Computed values

Cm ScAl3N4(010) [wurtzite (11-20)] on I4/mmm Bi2O2Te(112)
functional: r2SCAN+rVV10 with HSE06 band edges
valence band discontinuity ΔEv (positive if higher in ScAl₃N₄): -1.65 eV

F4̄3m SiGe(110)/P4̄m2 AlInP₂(112) [zincblende (110)] heterointerface, fit 2
functional: r2SCAN+rVV10
remark: not checked against measurements
valence band discontinuity ΔEv (positive if higher in SiGe): 0.87 eV
conduction band discontinuity ΔEc (positive if higher in SiGe): -0.25 eV